Simulation summary

DFT (r2SCAN) gives orthorhombic InAl4P4As in Imm2, #44 a formation energy from the elements of -0.64 eV per atom.

DFT (r2SCAN) gives YScPd4Sn2 in R-3m a formation energy from the elements of -0.90 eV per atom.

BEEF-vdW predicts that MgHfAs2 in R3m (remark: doubtful: it includes the strain energy of another functional's geometry) has a formation energy from the elements of -0.66 eV per atom.

hybrid DFT (HSE06) gives orthorhombic AuSnSb2 in Cmmm, #65 (remark: doubtful: it includes the strain energy of another functional's geometry) a formation energy from the elements of 0.02 eV per atom.

DFT (PBEsol) gives vacancy-ordered double perovskite Cs2TeBr6 a formation energy from the elements of -1.26 eV per atom.

r2SCAN+rVV10 predicts that orthorhombic V2FePt3 in Cmmm, #65 (remark: not the ground state; doubtful: it includes the strain energy of another functional's geometry) has a formation energy from the elements of -0.47 eV per atom.

DFT (r2SCAN) gives hexagonal HfRhAs in P-62m, #189 a formation energy from the elements of -1.00 eV per atom.

DFT (PBEsol) predicts that orthorhombic Cs4HBr3 in Cmmm, #65 has a formation energy from the elements of -1.46 eV per atom.

GAM gives HfTiNiSi2 in I-4m2 (remark: doubtful: it includes the strain energy of another functional's geometry) a formation energy from the elements of -0.63 eV per atom.

DFT (PBEsol) gives monoclinic Fe3Co5Ni2 in Cm, #8 a formation energy from the elements of 0.04 eV per atom.

vdW-DF-C09 predicts that rhombohedral BiAsSe3 in R3m, #160 has a formation energy from the elements of -0.26 eV per atom.

hybrid DFT (HSE06) predicts that monoclinic In3GaAl2As5P in Cm, #8 has a formation energy from the elements of -0.47 eV per atom.

LAK gives tetragonal MgHfPt2As2 in I-42d, #122 (remark: doubtful: it includes the strain energy of another functional's geometry) a formation energy from the elements of -0.87 eV per atom.

SevenNet-0 (machine-learned potential) predicts that Cs2LiCdF6 in Fm-3m has a formation energy from the elements of -2.34 eV per atom.

DFT (r2SCAN) gives SnGe7Si4 in Pm a formation energy from the elements of 0.04 eV per atom.

hybrid DFT (HSE06) gives orthorhombic Ni6CuAl5 in Immm, #71 a formation energy from the elements of -0.61 eV per atom.